Relaxed structures from a DFT study of cleavage through a sheet of interstitial H in the (111) plane of CoSi2 (Fm-3m); fluorite-type structure, 2.05 H per nm² or 1 per 4 primitive cells of the plane, neutral cell, cut between atomic planes 1.53 Å apart, with Si outermost on both sides

They can include metastable forms, forms that only their symmetry keeps from distorting, and reference structures, such as a clean host or a free molecule. Many lattices were held, and may come from another functional. Learned potentials proposed many of the starting structures, and made any amorphous part.

A slab (16 Co, 1 H and 32 Si atoms), relaxed in r2SCAN with the first 16 atoms held:
49
Lattice="7.5133 0 0 3.7567 6.5068 0 0 0 23.2" pbc="T T F"
Co 3.756 2.17 10.084
Co 7.513 2.17 10.084
Co 5.634 5.424 10.084
Co 9.391 5.424 10.084
Si 3.756 0.001 10.851
Si 7.513 0.001 10.851
Si 5.634 3.255 10.851
Si 9.391 3.255 10.851
Si 3.756 2.17 12.385
Si 7.513 2.17 12.385
Si 5.634 5.424 12.385
Si 9.391 5.424 12.385
Co 3.756 0.001 13.151
Co 7.513 0.001 13.151
Co 5.634 3.255 13.151
Co 9.391 3.255 13.151
Si 5.629 3.254 6.389
Si 9.388 3.253 6.39
Si 7.509 6.506 6.383
Si 11.266 6.504 6.389
Co 1.874 1.084 7.034
Co 5.631 1.084 7.03
Co 3.752 4.337 7.039
Co 7.509 4.337 7.034
Si 3.753 2.167 7.787
Si 7.509 2.168 7.788
Si 5.632 5.422 7.788
Si 9.387 5.422 7.787
Si 1.876 1.085 9.332
Si 5.635 1.086 9.329
Si 3.756 4.339 9.334
Si 7.511 4.339 9.332
Si 1.877 1.09 13.909
Si 5.638 1.088 13.909
Si 3.753 4.338 13.937
Si 7.515 4.336 13.909
Si 0.003 0 15.44
Si 3.767 0.008 15.416
Si 5.635 3.259 15.44
Si 1.896 3.265 15.455
Co 1.879 1.078 16.206
Co 5.645 1.092 16.208
Co 7.507 4.344 16.206
Co 3.762 4.343 16.307
Si 3.752 2.124 16.85
Si 7.521 2.175 16.833
Si 9.349 5.444 16.85
Si 5.678 5.449 16.874
H 4.383 4.701 17.73

A slab (16 Co, 1 H and 32 Si atoms), relaxed in r2SCAN with the first 16 atoms held:
49
Lattice="7.5133 0 0 3.7567 6.5068 0 0 0 23.2" pbc="T T F"
Co 3.756 2.168 10.084
Co 7.513 2.168 10.084
Co 5.635 5.421 10.084
Co 9.391 5.421 10.084
Si 1.878 3.252 10.851
Si 5.635 3.252 10.851
Si 3.756 6.506 10.851
Si 7.513 6.506 10.851
Si 3.756 2.168 12.385
Si 7.513 2.168 12.385
Si 5.635 5.421 12.385
Si 9.391 5.421 12.385
Co 1.878 3.252 13.151
Co 5.635 3.252 13.151
Co 3.756 6.506 13.151
Co 7.513 6.506 13.151
Si 3.756 0 6.367
Si 1.879 3.252 6.367
Si 5.634 3.252 6.367
Si 3.756 6.506 6.367
Co 1.878 1.083 7.019
Co 5.635 1.083 7.019
Co 3.756 4.338 7.019
Co 7.513 4.337 7.028
Si 3.756 2.168 7.789
Si 7.513 2.167 7.782
Si 5.634 5.422 7.782
Si 9.393 5.422 7.782
Si 1.881 1.085 9.315
Si 5.631 1.085 9.315
Si 3.756 4.333 9.315
Si 7.513 4.337 9.32
Si 1.878 1.083 13.874
Si 5.635 1.083 13.874
Si 3.756 4.338 13.874
Si 7.513 4.337 13.894
Si 3.756 6.506 15.419
Si 3.756 0.011 15.466
Si 1.888 3.247 15.466
Si 5.625 3.247 15.466
Co 1.868 1.078 16.146
Co 5.645 1.078 16.146
Co 3.756 4.348 16.146
Co 7.513 4.337 16.197
Si 7.513 2.151 16.779
Si 5.62 5.43 16.779
Si 9.406 5.43 16.779
Si 3.756 2.168 16.88
H 3.756 2.168 18.374

A periodic cell of the crystal with a sheet of the guest (Co16Si32H), relaxed in r2SCAN with its height free:
{"group": "C2", "cell": {"a": 13.014, "b": 7.513, "c": 12.997, "beta": 109.5}, "sites": [["Co", "4c", 0.1131, 0.9132, 0.6173], ["Co", "4c", 0.1197, 0.4136, 0.6237], ["Co", "4c", 0.1224, 0.1633, 0.8736], ["Co", "4c", 0.1224, 0.6638, 0.8737], ["Co", "4c", 0.1274, 0.9137, 0.1233], ["Co", "4c", 0.1291, 0.4135, 0.1248], ["Co", "4c", 0.1318, 0.1669, 0.3724], ["Co", "4c", 0.1319, 0.6607, 0.3723], ["H", "2b", 0, 0.9063, 0.5], ["Si", "4c", 0.0566, 0.6621, 0.6865], ["Si", "4c", 0.0567, 0.1649, 0.6863], ["Si", "4c", 0.0599, 0.4135, 0.9365], ["Si", "4c", 0.0604, 0.9136, 0.9361], ["Si", "4c", 0.0649, 0.1643, 0.1851], ["Si", "4c", 0.0649, 0.663, 0.185], ["Si", "4c", 0.0666, 0.4138, 0.4356], ["Si", "4c", 0.0783, 0.914, 0.4237], ["Si", "4c", 0.1827, 0.164, 0.5613], ["Si", "4c", 0.183, 0.9135, 0.8099], ["Si", "4c", 0.183, 0.663, 0.5612], ["Si", "4c", 0.1845, 0.4136, 0.8133], ["Si", "4c", 0.1897, 0.1635, 0.062], ["Si", "4c", 0.1897, 0.6637, 0.0621], ["Si", "4c", 0.1953, 0.9138, 0.3087], ["Si", "4c", 0.1962, 0.4137, 0.3127]]}

A periodic cell of the crystal with a sheet of the guest (16 Co, 1 H and 32 Si atoms), relaxed in r2SCAN with its height free:
49
Lattice="7.5133 0 0 3.7567 6.5068 0 -3.7567 -2.1689 12.2697" pbc="T T T"
Si 1.883 3.358 0.703
Si 0.025 0.038 0.782
Si 3.741 0.038 0.782
Si 5.64 3.274 0.751
Co 5.64 1.085 1.524
Co 3.78 4.373 1.527
Co 7.499 4.373 1.527
Co 1.883 1.2 1.599
Si 3.854 2.206 2.311
Si 7.426 2.206 2.311
Si 9.396 5.432 2.293
Si 5.64 5.468 2.308
H 1.883 2.382 2.44
Si 5.64 1.06 3.85
Si 3.768 4.324 3.841
Si 7.511 4.324 3.841
Si 1.883 1.036 3.935
Co 3.769 2.149 4.613
Co 7.51 2.149 4.613
Co 5.64 5.394 4.617
Co 9.396 5.395 4.594
Si -0.005 -0.022 5.372
Si 3.771 -0.022 5.372
Si 1.883 3.236 5.371
Si 5.64 3.238 5.382
Si -1.874 -1.09 6.911
Si 1.883 -1.089 6.919
Si 0.002 2.17 6.919
Si 3.764 2.17 6.919
Co 0.003 -0.003 7.669
Co 3.763 -0.003 7.669
Co 1.883 3.253 7.673
Co 5.64 3.256 7.683
Si 1.883 1.084 8.424
Si 5.64 1.085 8.42
Si 3.759 4.34 8.439
Si 7.52 4.34 8.439
Si 0.002 0.02 9.972
Si 3.764 0.02 9.972
Si 1.883 3.273 9.975
Si 5.64 3.287 9.982
Co 1.883 1.1 10.729
Co 5.64 1.114 10.714
Co 3.749 4.367 10.751
Co 7.53 4.367 10.751
Si 1.883 -1.067 11.496
Si -1.874 -1.045 11.519
Si 0.012 2.195 11.486
Si 3.754 2.195 11.486
